DFT results

An ordered alloy with Ti substituting for 1 of 16 Ge atoms in Ge (space group Fd-3m) (electrically neutral F-43m cell of Ge15Ti, tensile test along [111], fully relaxed apart from the imposed strain) was studied in r²SCAN, where its distance between the Ge-Ge neighbours that the load stretches most (at 12.5% tensile strain) equals 2.752 Å, its distance between the Ge-Ge neighbours that the load stretches most (at 15% tensile strain) equals 2.832 Å, its distance between the Ge-Ge neighbours that the load stretches most (at 17.5% tensile strain) equals 2.933 Å, its distance between the Ge-Ge neighbours that the load stretches most (at 18.6% tensile strain) equals 2.985 Å and its distance between the Ge-Ge neighbours that the load stretches most (at 20% tensile strain) equals 3.063 Å.